Computed values

[r2SCAN+rVV10] NpHIBr (R3m): absolute local spin moment on Np including SOC = 3.24 Bohr magnetons
[r2SCAN+rVV10] KCaPuBr6 (P-31c): absolute local spin moment on Pu including SOC = 4.64 Bohr magnetons
[r2SCAN] V5W2Fe (I4/mmm): absolute local spin moment on Fe including SOC = 2.06 Bohr magnetons
[r2SCAN+U] MnSnSbO₆ (No. 15): absolute local spin moment on Mn including SOC = 3.48 Bohr magnetons, total spin magnetic moment with spin-orbit coupling = 4.00 μB per formula unit
[r2SCAN] KCuHfF7 (Cmcm): absolute local spin moment on Cu including SOC = 0.75 Bohr magnetons
[r2SCAN+rVV10] TlCuI₂Br₆ (No. 2): absolute local spin moment on Cu including SOC = 0.37 Bohr magnetons
[r2SCAN] ScNiIrSi2 (I-4m2): absolute local spin moment on Ni including SOC = 0.23 Bohr magnetons
[r2SCAN] Sr₃RhAmO₆ (No. 167): absolute local spin moment on Am including SOC = 5.19 Bohr magnetons
[r2SCAN+rVV10] HgAuUTe₃ (No. 63): absolute local spin moment on U including SOC = 2.00 Bohr magnetons, total spin magnetic moment with spin-orbit coupling = 1.94 μB per formula unit
[r2SCAN+U] KPu₄Cl₁₂ (No. 204): absolute local spin moment on Pu including SOC = 4.77 Bohr magnetons, total spin magnetic moment with spin-orbit coupling = 20.43 μB per formula unit
[r2SCAN] AgPb₂NpO₈ (No. 12): absolute local spin moment on Ag including SOC = 0.19 Bohr magnetons, absolute local spin moment on Np including SOC = 0.85 Bohr magnetons
[r2SCAN] LiAm(CO₃)₂ (No. 15): absolute local spin moment on Am including SOC = 5.42 Bohr magnetons, total spin magnetic moment with spin-orbit coupling = 5.83 μB per formula unit